With DFT-PBE, we obtain for hexagonal AgIn (P-6m2) a volume of 21 Å³ per atom. Calculations on VNbO4 (I-4m2) with DFT-PBEsol yield a volume of 12 Å³ per atom.